Simulation summary

Q: What does r2SCAN+SOC give for neutral Ta_Zr (site 1 of 2) in a sheet of zirconium tantalum tin selenide (Zr2TaSnSe8) (36-atom host supercell)?
A: The work function φ is 5.44 eV.

Q: What does GGA-PBEsol give for a (100) slab of cesium rubidium palladium selenide (CsRbPdSe2) (No. 44) (thickness t = 15.3 Å) (remark: doubtful)?
A: The work function φ is 2.66 eV.

Q: What does r²SCAN give for lead tin selenide (Pb3Sn2Se5) (No. 71)?
A: The formation energy per atom is -0.57 eV/atom.

Task: estimate the rev-vdW-DF2 result for Ge4Se3Te (No. 11).
Answer: m_h* (harmonic average over directions) 0.392 m0

Task: estimate the HSE result for Cr substituting for V in VP2O7 (P21) (1 in 4).
Answer: substitution energy E_sub 2.36 eV

Task: estimate the HSE result for Ba2CaB2S6 (No. 12).
Answer: unit cell dimension a 11.52 angstrom, b 6.550 angstrom, c-axis lattice parameter 8.066 angstrom, density ρ 3.296 g/cm^3, avg. NN distance r_NN 2.163 angstrom and conventional unit cell angle β 118.9 degrees

Q: What does MACE-MPA-0 (machine-learned potential) give for Zr5Se3S (No. 8)?
A: The formation energy per atom is -1.19 eV/atom.

Q: What does r2SCAN-L give for Ge_Al (next to 8 Ni) in intermetallic Ni3CuAl4 (No. 47) (site fraction 1/16)?
A: The density of states within about 0.4 eV of the Fermi energy is 0.332 states/eV per atom.

Task: estimate the HSEsol result for a (100)-oriented film of Ca4GeS5 (thickness: approx. 9 Å, indexing: ordered cell).
Answer: calculated E_g^dir 3.136 eV

Q: What does GGA-PBEsol give for HfZr2TaN4 (P3m1)?
A: The density of states within about 0.4 eV of the Fermi energy is 0.329 states/eV per atom.

Task: estimate the PET-OMat-S (machine-learned potential) result for Cu substituting for Fe in BaFeAl3 (Pm-3m) (1 in 7).
Answer: substitution energy E_sub 1.53 eV

Q: What does GGA-PBEsol give for Y2FeRu3As2P2 (No. 5)?
A: The formation energy per atom is -0.91 eV/atom.

Task: estimate the LDA result for a (100) slab of Ga3AlP3As (No. 25) (thickness t = 9.7 Å) (remark: doubtful: it includes the strain energy of another functional's geometry).
Answer: surface energy γ 0.96 J m⁻²

Q: What does GGA-PBEsol give for intermetallic LaYBi (No. 139)?
A: The softest optical mode frequency at q = 0 (negative if unstable) is 53.96 cm-1.

Task: estimate the MN15-L result for a neutral Ca-on-Rh antisite in Ca2Rh3P (R-3m) (24-atom cell).
Answer: density of states within about 0.4 eV of the Fermi energy 0.413 states/eV per atom

Task: estimate the GGA-PBEsol result for intermetallic Co3Al4 (No. 12).
Answer: density of states within about 0.4 eV of the Fermi energy 0.713 states/eV per atom

Task: estimate the HSE result for LiAlSe2 (P-4m2).
Answer: unit cell dimension a 3.890 angstrom, c-axis lattice parameter 6.047 angstrom, density ρ 3.482 g/cm^3, avg. NN distance r_NN 2.436 angstrom and average bond length from Al to its 4 closest atoms 2.408 angstrom

Task: estimate the r²SCAN result for neutral V_In in lithium indium gallium selenide (Li2InGaSe4) (No. 82) (40-atom host supercell).
Answer: average outward relaxation of the first-neighbor shell around the defect -0.580 angstrom and maximum host-atom displacement 0.786 angstrom

Q: What does PBEsol+DMFT give for Si substituting for As in YFe4As2 (P42/mnm) (1 in 8)?
A: The largest screened d-shell local moment in the paramagnetic phase is 1.481 μB and the maximum equal-time d-shell moment is 2.237 μB.

Task: estimate the r²SCAN result for a (11-20) slab of intermetallic CoNi3Cu2 (No. 156) (thickness t = 4.9 Å).
Answer: avg. NN distance r_NN 2.382 angstrom, z_max − z_min of the slab's atomic positions 3.661 angstrom and shortest interatomic distance 2.352 angstrom

Task: estimate the HSE result for a (001) slab of iron nitride (Fe3N2) (No. 62) (thickness t = 22.0 Å).
Answer: density of states within about 0.2 eV of the Fermi energy 0.117 states/eV per atom, spin polarization ratio near the Fermi energy -54.21 % and maximum site-projected spin moment 3.615 μB

Task: estimate the HSEsol result for Bi_Cu in strontium copper oxide (SrCu2O3) (No. 65) (site fraction 1/12).
Answer: density of states within about 0.4 eV of the Fermi energy 0.225 states/eV per atom

Q: What does LDA give for a (110) slab of C54 TiSi2 (thickness t = 4.1 Å) (remark: doubtful: it includes the strain energy of another functional's geometry)?
A: The surface energy γ is 2.30 J m⁻².

Task: estimate the LDA result for neutral Hg_i in cadmium mercury telluride (CdHg6Te7) (No. 160) (42-atom host supercell).
Answer: maximum site-projected spin moment 0.000 μB